thermal ALD of RuAl on Al-terminated RuAl(100) from Ru(Me-amd)2(CO)2, then Al(CH3)3, then H2, doses: 10 Pa for 2 s then 100 Pa for 10 s then 100 Pa for 10 s, with 5 s purges, Me-amd: N,N'-dimethylacetamidinate by a mean-field microkinetic model on rev-vdW-DF2 (worse than guessing on published processes) (remark: this model missed its lab check; depends on steps whose barriers are unknown; growth from the precursor alone may be false; the precursor already loosens a ligand as it lands; the model has no sink for the precursor's carbon, so any that stays limits growth; no growth of RuAl, with solid AlN favoured; that may be false, as this functional puts deposition too far uphill; not yet steady) -> net GPC (Al, 300 °C) 0.030 atoms/nm², net GPC (Ru, 300 °C) 0.00 atoms/nm²
IrF₆/Al(N(CH₃)₂)3/H₂ thermal ALD process for IrAl on Al/Ir-terminated IrAl(110), doses: 10 Pa for 2 s then 100 Pa for 10 s then 100 Pa for 10 s, with 5 s purges by a mean-field microkinetic model on rev-vdW-DF2 (worse than guessing on published processes) (remark: this model missed its lab check; saturation is unsure, as dense layers rebuild the surface; no growth of IrAl, with solid AlF3 favoured; that may be false, as this functional puts deposition too far uphill; not yet steady) -> net GPC (Al, 100 °C) -0.0077 atoms/nm², net GPC (Ir, 100 °C) 0.00 atoms/nm², net GPC (Al, 200 °C) -0.071 atoms/nm², net GPC (Ir, 200 °C) 0.042 atoms/nm²
thermal ALD of CoAl on Al/Co-terminated CoAl(110) from Co(acac)3, then Al(N(CH3)2)3, then H2, doses: 10 Pa for 2 s then 100 Pa for 10 s then 100 Pa for 10 s, with 5 s purges, acac: acetylacetonate by a mean-field microkinetic model on optB88-vdW//rev-vdW-DF2 (worse than guessing on published processes) (remark: this model missed its lab check; the model has no sink for the precursor's carbon, so any that stays limits growth; no growth of CoAl, with solid Al2O3 favoured; that may be false, as this functional puts deposition too far uphill; not yet steady) -> net GPC (Al, 200 °C) 0.12 atoms/nm², net GPC (Co, 200 °C) 0.00 atoms/nm²
thermal ALD of CuAl2 on Al-terminated θ-CuAl2(001) from Cu(hfac)(vtms), then Al(CH3)3, then H2, doses: 10 Pa for 2 s then 100 Pa for 10 s then 100 Pa for 10 s, with 5 s purges, hfac: hexafluoroacetylacetonate, vtms: vinyltrimethylsilane, SiC5H12 by a mean-field microkinetic model on RPBE//rev-vdW-DF2 (worse than guessing on published processes) (remark: this model missed its lab check; the model has no sink for the precursor's carbon, so any that stays limits growth; saturation is unsure, as dense layers rebuild the surface; no growth of CuAl2, with solid C favoured; that may be false, as this functional puts deposition too far uphill; the co-reactant alone keeps depositing its own metal; not yet steady) -> net GPC (Al, 300 °C) 0.25 atoms/nm², net GPC (Cu, 300 °C) 0.00 atoms/nm²
TiAl thermal ALD (Ti(C₆H₆)₂ → Al(CH₃)₃) on Al-terminated gamma-TiAl(110), doses: 10 Pa for 2 s then 100 Pa for 10 s, with 5 s purges by a mean-field microkinetic model on r2SCAN+rVV10//rev-vdW-DF2 (worse than guessing on published processes) (remark: this model missed its lab check; the model has no sink for the precursor's carbon, so any that stays limits growth; saturation is unsure, as dense layers rebuild the surface; the slab's lower magnetic state isn't used; no growth of TiAl, with solid TiC favoured; that may be false, as this functional puts deposition too far uphill; not yet steady) -> net GPC (Al, 100 °C) 0.00 atoms/nm², net GPC (Ti, 100 °C) 0.00 atoms/nm², net GPC (Al, 200 °C) 0.057 atoms/nm², net GPC (Ti, 200 °C) 0.00 atoms/nm²
thermal ALD of RhAl on Al/Rh-terminated RhAl(110) from [RhCl(PF3)2]2, then AlCl3, then H2, doses: 10 Pa for 2 s then 100 Pa for 10 s then 100 Pa for 10 s, with 5 s purges by a mean-field microkinetic model on r2SCAN+rVV10//rev-vdW-DF2 (worse than guessing on published processes) (remark: this model missed its lab check; growth from the precursor alone may be false; self-limited growth, off the film's composition, with solid Rh2P favoured) -> net GPC (Al, 300 °C) 2.6 atoms/nm², net GPC (Rh, 300 °C) 5.4 atoms/nm²
thermal ALD of Al3Ti on Al-terminated Al3Ti(110) from Ti(N(CH3)2)2Cl2, then Al(CH3)2Cl, then H2, doses: 10 Pa for 2 s then 100 Pa for 10 s then 100 Pa for 10 s, with 5 s purges by a mean-field microkinetic model on optB88-vdW//rev-vdW-DF2 (worse than guessing on published processes) (remark: this model missed its lab check; growth from the precursor alone may be false; the model has no sink for the precursor's carbon, so any that stays limits growth; saturation is unsure, as dense layers rebuild the surface; no growth of Al3Ti, with solid AlN favoured; that may be false, as this functional puts deposition too far uphill; the precursor alone deposits more if its residues can form a compound; not yet steady) -> net GPC (Al, 400 °C) 0.00 atoms/nm², net GPC (Ti, 400 °C) 0.00 atoms/nm²
thermal ALD of NiAl on Al/Ni-terminated NiAl(110) from Ni(CO)4, then Al(CH3)2Cl, then H2, doses: 10 Pa for 2 s then 100 Pa for 10 s then 100 Pa for 10 s, with 5 s purges by a mean-field microkinetic model on rev-vdW-DF2 (worse than guessing on published processes) (remark: this model missed its lab check; growth from the precursor alone may be false; the model has no sink for the precursor's carbon, so any that stays limits growth; unlimited, CVD-like growth from an endless supply of gas, off the film's composition; the precursor alone deposits more if its residues can form a compound) -> net GPC (Al, 300 °C) 17 atoms/nm², net GPC (Ni, 300 °C) 2800 atoms/nm², net GPC (Al, 400 °C) 110 atoms/nm², net GPC (Ni, 400 °C) 1000 atoms/nm²
thermal ALD of Al3Ta on Al-terminated Al3Ta(110) from Ta(CH3)3Cl2, then AlH(CH3)2, doses: 10 Pa for 2 s then 100 Pa for 10 s, with 5 s purges by a mean-field microkinetic model on r2SCAN+rVV10//rev-vdW-DF2 (worse than guessing on published processes) (remark: this model missed its lab check; growth from the precursor alone may be false; the model has no sink for the precursor's carbon, so any that stays limits growth; saturation is unsure, as dense layers rebuild the surface; the cycles deposit an excess of the co-reactant's metal, off the film's composition; the amount may depend on the film's assumed reach; the co-reactant alone keeps depositing its own metal) -> net GPC (Al, 300 °C) 120 atoms/nm², net GPC (Ta, 300 °C) 7.2 atoms/nm², net GPC (Al, 400 °C) 5700 atoms/nm², net GPC (Ta, 400 °C) 14 atoms/nm²
ScBr₃/AlH₃(N(CH₃)₃) thermal ALD process for Al₃Sc on Al/Sc-terminated Al₃Sc(111), doses: 10 Pa for 2 s then 100 Pa for 10 s, with 5 s purges by a mean-field microkinetic model on optB88-vdW//rev-vdW-DF2 (worse than guessing on published processes) (remark: this model missed its lab check; saturation is unsure, as dense layers rebuild the surface; the cycles deposit an excess of the co-reactant's metal; the co-reactant alone keeps depositing its own metal) -> net GPC (Al, 100 °C) 28000 atoms/nm², net GPC (Sc, 100 °C) 0.00 atoms/nm², net GPC (Al, 200 °C) 1.8e+06 atoms/nm², net GPC (Sc, 200 °C) 0.021 atoms/nm²